First-principles data

Task: estimate the transition-state theory on r2SCAN+rVV10 result for the reaction P=O + H2O → P(OH)-OH of one molecule with one P=O bond in phosphosilicate glass (PSG) with P:Si = 1:8 (Si32P4O74 model) (at one 1.45 Å bond picked for a low transition state and for a low product, with the attacked P bonded to 4 O, and the double bond's O to 1 P) (remark: not checked against measurements; the glass is a bond-switching model; may be several orders of magnitude too high; no tunnelling or back reaction).
Answer: decadic logarithm of the rate coefficient in s⁻¹ for a molecule in the site neighbouring the bond at 25 °C -5.5 and log₁₀ k_eff (effective rate per bond in s⁻¹, equilibrium with 1 bar gas, 25 °C) -8.3

Task: estimate the r2SCAN with semicore states result for an O atom (bonded to 2 In and 2 Zn at 1.90 to 2.21 Å) in a-InGaZnO4 obtained at a quenching rate of 3 K ps⁻¹ (pristine structure from quench run 7) (remark: such values missed their lab check; a learned potential made the glass).
Answer: C_Q(¹⁷O) -2.77 MHz

Task: estimate the r2SCAN+rVV10 result for polar orthorhombic (Pca21) Hf0.5Zr0.5O2 with Ba on 3.12% of the cation sites and compensating vacancies on 1.56% of the O sites ((001) epitaxial film, +1% biaxial strain, alloy modeled by one Zr16Hf15BaO63 SQS).
Answer: mean Z* of Ba 2.84 e, mean Z* of Hf 5.24 e, mean Z* of Zr 5.30 e and mean Z* of O -2.64 e

Q: What does ωB97X-D3(BJ) give for gaseous W(CO)4(PH3)⁻ (doublet, anion of: tetracarbonyl(phosphine)tungsten)?
A: The maximum Hirshfeld spin on an individual carbonyl ligand is 0.25 and the PH3 ligand spin population (Hirshfeld) is 0.09.

Task: estimate the scalar-relativistic ωB97M-V result for an isolated neutral Cu–Nb atom pair (b = 0 trajectory on the lowest electronic state found, as a function of relative translational energy) (remark: not checked against measurements).
Answer: r_min at 1 eV 1.856 Å, r_min at 3 eV 1.728 Å, r_min at 10 eV 1.511 Å, r_min at 30 eV 1.284 Å, r_min at 100 eV 1.030 Å and r_min at 300 eV 0.809 Å

Task: estimate the r2SCAN+rVV10//rev-vdW-DF2 result for the reaction RhF6(g) + (CH3)3CNH2(g) → Rh(s) + CH3CCH(g) + HCN(g) + 6 HF(g) (remark: this method missed its lab check, putting depositions too far uphill).
Answer: ΔE_el for the reaction -1.34 eV, ΔG_rxn (200 °C, each gas at 1 bar) -6.02 eV, ΔG_rxn (300 °C, each gas at 1 bar) -6.91 eV and ΔG_rxn (400 °C, each gas at 1 bar) -7.80 eV

Task: estimate the PBEsol on HSE06 geometries result for a vacancy on the silicon sublattice complexed with a boron-on-germanium substitution in zincblende Si0.5Ge0.5 (F-43m) (an ordered alloy, charge 0, spin 1/2, about Cs symmetry, nucleus: Ge with 4 Si at 2.40 to 2.41 Å, 3.95 Å from the atom with the most spin, mean of 2 alike).
Answer: spin-up minus spin-down electron count in the atom's Voronoi cell 0.030 electrons

Q: What does ωB97M-V/SMD//B3LYP-D4 with 12 explicit outer waters give for the aqueous equilibrium [Sb(OH)3] + C5H8O2 ⇌ [Sb(C5H7O2)(OH)2] + H2O (ligand, in any protonation state: acetylacetonate) (remark: not checked against measurements, and ωB97M-V/SMD's mean absolute error on binding constants is 1.8 log units)?
A: The log K at 25 °C is -1.8 and the standard Gibbs energy of reaction (Δ_rG°) at 25 °C is 10.4 kJ/mol.

Task: estimate the r2SCAN+rVV10 result for one Fe atom on suspended single-layer 1H-MoSe2 with two adjacent Se2 double vacancies, each an empty column (as adsorbed, periodic sheet model with 77 atoms).
Answer: highest occupied level relative to vacuum on the atom side -5.25 eV and LUMO energy relative to the vacuum level on the atom's side -4.66 eV

Task: estimate the CCSD(T)//ωB97X-D3(BJ) result for the gas-phase oxidative addition Ir(C2H4)Cp + H2 → IrH2(C2H4)Cp (remark: the same calculation in ωB97M-V missed its lab check on transition metals' reaction enthalpies).
Answer: enthalpy of reaction at 298 K -185.6 kJ/mol

Q: What does PBEsol on r2SCAN+rVV10 geometries give for a free-standing (111) slab of polar orthorhombic (Pca21) ZrO2 with 5 cation layers (polar axis: c, adsorbate: O as peroxide, atoms added per face per cell: 4, cell area: 46 Å²) (remark: not checked against measurements; includes the effect of the field from its faces' net charge)?
A: The slab energy in excess of the bulk crystal and free O2 at 0 K, divided by the total area of both surfaces is 1.766 J m⁻², the energy with respect to the bulk monoclinic (P21/c) phase and isolated O2 at 0 K is 556.6 meV per cation and the adsorption energy per O atom as peroxide, relative to the bare film and O2 (negative if favorable) is 0.339 eV.

Q: What does r2SCAN+rVV10 give for one Ir atom on free-standing monolayer 1T-HfSe2 with one Se vacancy in the upper face (where it lands from below)?
A: The net atomic charge of Ir from Bader analysis is -0.90 e, the nearest-neighbour Ir–Se distance is 2.47 Å and the nearest-neighbour Ir–Hf distance is 2.61 Å.

Q: What does ωB97M-V//PBE0-D3(BJ) give for the gas-phase reaction Ru(PhEt)(cod) → Ru(cod) + PhEt (PhEt: ethylbenzene, cod: 1,5-cyclooctadiene) (remark: not checked against measurements; unsure, as CCSD(T) disagrees)?
A: The ΔH_diss(298 K) of the bond is 258.4 kJ/mol, the ΔG_r at 298 K and 1 bar is 197 kJ/mol, the ΔG_r at 500 K and 1 bar is 155 kJ/mol and the ΔG_r at 700 K and 1 bar is 114 kJ/mol.

Task: estimate the r2SCAN-D4//ωB97X-D3(BJ) result for the gas-phase dissociative ionization e⁻ + SrF → Sr⁺ + F + 2 e⁻ (remark: not checked against measurements).
Answer: thermodynamic energy threshold E_thr at 0 K 11.30 eV

Task: estimate the PBE0-D3(BJ)//ωB97X-D3(BJ) result for the reaction Se(SiH3)Cl(g) + e⁻ → Se(SiH3)(g) + Cl⁻(g) (remark: not checked against measurements).
Answer: thermodynamic energy threshold E_thr at 0 K -0.95 eV

Task: estimate the r2SCAN result for an In atom (bonded to 5 O; to 6 O without the defect; 2.35 Å from the defect) at an O vacancy (charge 0; the missing O was bonded to 3 In; nearest metals In at 1.4 Å, In at 2.1 Å, In at 2.4 Å, In at 3.3 Å and In at 3.3 Å) in amorphous In-Zn oxide (In:Zn = 2:1) (remark: not checked against measurements; a learned potential made the glass; with the core hole its sign may differ).
Answer: In 1s XPS binding energy shift (initial-state approximation) referenced to the mean of all In sites in the defect-free film 0.23 eV and initial-state contribution to the In 1s binding energy shift, referenced to the same atom with no defect present 0.40 eV

Q: What does RPBE//rev-vdW-DF2 give for ZnF(ads) on Ru(0001) (remark: the same calculation in rev-vdW-DF2 missed its lab check)?
A: The energy of formation from Zn(s), HF(g) and H2(g) is -0.97 eV.

Task: estimate the scalar-relativistic r2SCAN result for an isolated pair of neutral Si and Ir atoms (lowest electronic state found, positive if the Ir end is positive).
Answer: dipole moment at R = 0.6 Å 0.57 D, dipole moment at R = 0.7 Å 0.90 D, dipole moment at R = 0.8 Å 1.67 D, dipole moment at R = 0.9 Å 2.43 D, dipole moment at R = 1 Å 3.41 D and dipole moment at R = 1.1 Å -1.67 D

Task: estimate the RPBE//rev-vdW-DF2 result for a Mo3Al(110) slab (Pm-3n) (outer planes as cut: Mo2/Mo2/Al2/Mo2 at depths of 0.0/0.9/1.8/2.6 Å) (remark: not checked against measurements).
Answer: surface energy (at mid-range chemical potentials) 3.2 J m⁻²

Q: What does r2SCAN give for a SiC(110) slab (F-43m) (18.5 Å thick slab, relaxed (1×1) surface cell, cleaved between planes 1.54 Å apart, both surfaces terminated by Si and C, topmost C atom)?
A: The outward displacement from the ideal bulk position is -0.01 Å, the lateral atomic relaxation from the bulk-truncated position is 0.04 Å, the Bader charge is -2.63 e and the shortest C-Si interatomic distance is 1.771 Å.

Q: What does r2SCAN give for an In atom (neighbours O at 2.03, 2.11, 2.15, 2.27, 2.44 and 2.52 Å; nearest metal Zn at 3.27 Å; 2.04 Å from the defect) at an O vacancy (charge +2; the missing O was bonded to 3 In and 2 Zn; nearest metals In at 2.0 Å, In at 2.4 Å, Zn at 2.5 Å, Zn at 2.7 Å and In at 2.7 Å) in In-Zn-O in the amorphous phase (In:Zn at. ratio 1:1) (remark: not checked against measurements; a learned potential made the glass; without the cell's charged background, about 0.2 eV higher per unit of positive charge; with the core hole its sign may differ)?
A: The In 1s XPS binding energy shift (initial-state approximation) referenced to the mean of all In sites in the defect-free film is 0.26 eV and the initial-state contribution to the In 1s binding energy shift, referenced to the same atom with no defect present is 0.39 eV.

Q: What does r2SCAN give for a Ga atom (bonded to 4 O; 3.83 Å from the defect) at an O vacancy (charge 0; the missing O was bonded to 2 In and 2 Ga; nearest metals Ga at 1.5 Å, Ga at 1.9 Å, In at 2.4 Å, In at 2.5 Å and Zn at 3.5 Å) in amorphous In-Ga-Zn oxide (In:Ga:Zn = 4:2:3) (remark: such values missed their lab check; a learned potential made the glass; it may ionize in a larger cell)?
A: The gallium-71 quadrupolar coupling C_Q is -7.2 MHz and the η (EFG) is 0.70.

Task: estimate the r2SCAN result for BAs (F-43m) (in shear on (111) along [11-2], other stresses relaxed).
Answer: strain normal to the shear plane at 42% shear strain 1.2 %, strain normal to the shear plane at 45.5% shear strain 1.3 % and strain normal to the shear plane at 49% shear strain 1.5 %

Task: estimate the HSE06-D3(BJ)//r2SCAN+rVV10 result for the reaction SiH2* → SiH* + H* (decomposition of an adsorbed fragment; the group's H moves to a surface Ge atom that is bonded to its site) bridging neighbouring atoms of two dimers in one row (Ge and Ge) on otherwise clean Ge(001)-2×1 with in-plane strain ε∥ = +1.5% (A = 2.64 nm² per surface cell) (remark: r2SCAN+rVV10 missed its lab check on barriers; a state with two lone dangling bonds may have a lower, spin-polarized form).
Answer: E_a 1.06 eV and reverse activation barrier E_a(rev) 0.76 eV